DFT results

When a sheet of Sn4Pb3GeSe8 is calculated with GGA-PBE, the mixing enthalpy ΔH_mix with respect to SnGeSe2 and SnPbSe2 in the same 2D structure is 0.335 meV/atom.